DFT results

| crystal | space group | theory | volume [Å³ per atom] |
|---|---|---|---|
| YScIn2N4 | R3m | DFT (PBEsol) | 12.6 |